Computed values

Holes in the valence band of SnCdCu$_2$Se$_3$S [#8] was studied in r2SCAN+SOC (remark: The undoped crystal's own electrons and holes change the coefficient by 10 μV/K or more up to 10¹⁹ per cm³ at 300 K, up to 10²⁰ at 600 K and up to 10²⁰ at 900 K, and the second set's often at heavier doping and lower temperature too. Those values, of which some even have their sign reversed, hang on the gap, and on giving electrons and holes the same relaxation time. r2SCAN usually makes a gap too narrow. HSE06 gives these bands a gap of 0.71 eV), where its maximum S²σ/τ at 300 K equals 14 ×10¹⁰ W/(m K² s), its maximum S²σ/τ at 600 K equals 40 ×10¹⁰ W/(m K² s) and its maximum S²σ/τ at 900 K equals 64 ×10¹⁰ W/(m K² s).